compound	space group	case	method	remark	result	observed
magnesium nitride	P63/mmc, No. 194	-	hybrid DFT (HSE06)	-	calculated band gap E_g 2.52 eV	Mg3N2 (anti-bixbyite, Ia-3): band gap = 2.8 eV
Zn4Pb2S5Se	R3m, No. 160	-	DFT (r2SCAN)	-	lowest ω_opt(Γ) (< 0 if imaginary) -27.49 1/cm	-
rhombohedral graphite (carbon)	R-3m, No. 166	P = 4.5 GPa	r²SCAN+rVV10	doubtful: the k-mesh, or the interpolation on it, may be too coarse; without LO-TO splitting	ω_max(Γ) 1603 1/cm	C (diamond, Fd-3m) at ambient pressure: highest zone-centre phonon = 1332 cm⁻¹ (single crystal, T2g, Raman)
intermetallic Ti2WRu	Fm-3m, No. 225	-	DFT (PBEsol)	-	bulk modulus B_0 217 GPa	-
Al6PAs5	C222, No. 21	(001) in-plane biaxial strain of -1.5%	DFT (PBEsol)	-	lowest ω_opt(Γ) (< 0 if imaginary) 86.30 1/cm; orientation-averaged phonon thermal conductivity at 300 K 41.98 W/(m K); average lattice thermal conductivity of the isotopically pure crystal at 300 K 41.98 W/(m K)	-
intermetallic CrIr	Pmma, No. 51	-	hybrid DFT (HSE06)	-	calculated band gap E_g 0.00 eV	-
silicon carbide	Imm2, No. 44	(001) in-plane biaxial strain of +1.5%	GLLB-SC	-	calculated band gap E_g 0.68 eV	unstrained SiC (3C): band gap = 2.3 eV (indirect; same value listed for 0 K and room temperature)
L1₂-ordered AgPt3	-	-1% strain applied along the [110] axis	DFT (r2SCAN)	-	calculated density 18.46 g/cm³; mean distance to the closest neighbouring atom 2.778 Å; shortest Ag nearest-neighbour distance 2.778 Å; longest center-to-vertex distance in the Ag coordination polyhedron 2.809 Å; average strain perpendicular to the loading direction 0.367 %	-
intermetallic Ti2Mn2Ru	R-3m, No. 166	-	MACE-MPA-0 (machine-learned potential)	doubtful: it relaxed to a cell whose proportions differ from the given one's by over 8%; without LO-TO splitting	ω_max(Γ) 306 1/cm	-
Ba5P4 (barium phosphide)	Cmce, No. 64	(001) in-plane biaxial strain of +1.5%	DFT (PBEsol)	doubtful	average ε_∞ 10.05; orientationally averaged refractive index in the long-wavelength limit 3.170	-
intermetallic ScTiPt4Al2	P4/mmm, No. 123	-	WC	-	density of states N(E) averaged over approximately E_F ± 0.2 eV 0.564 states/eV per atom	-
MoSi2-type AlAu2	-	[110] axis strained by +1.6%, remaining dimensions unchanged	PET-OMat-S (machine-learned potential)	-	lowest ω_opt(Γ) (< 0 if imaginary) 67.61 1/cm	-
Ba3Sr5Si16	Pm	-	PET-OMAD-S (machine-learned potential)	-	bulk modulus B_0 34 GPa	-
K2FeGeTe4	I-42m	-1% uniaxial strain along [001]	DFT (r2SCAN)	without LO-TO splitting	ω_max(Γ) 249 1/cm	-
molybdenum triboride	R-3m, No. 166	-	r²SCAN+SOC	-	density of states N(E) averaged over approximately E_F ± 0.2 eV 0.113 states/eV per atom	-
silver aluminate	P63/mmc, No. 194	(0001) plane strained biaxially by +2%, remaining dimensions unchanged	r²SCAN0	-	calculated lowest direct bandgap 5.181 eV	-